Simulation summary

HSE06+D3 gives a nanosheet of Hf1 S3 Se3 Zr2 in R3 (3-layer slab) a cleavage energy of 0.3 J/m².
DFT-r2SCAN predicts that a neutral P interstitial in Zr3Pd4P4 in Immm (33-atom cell) (remark: doubtful: the cell, or its vacuum, may be too small for this result) has a density of states within about 0.4 eV of the Fermi level of 0.358 states/eV per atom.
DFT-PBEsol gives neutral V(Sr) in Bi1 Ga3 Pt4 Sr2 in C222 (calculated in a cell of 30 atoms) a density of states within about 0.4 eV of the Fermi level of 0.466 states/eV per atom.
DFT-HSE06 predicts that neutral Ti(Ru) in Rh1 Ru1 Ti1 Zn1 in P4mm (calculated in a cell of 32 atoms) has a density of states within about 0.4 eV of the Fermi level of 0.313 states/eV per atom.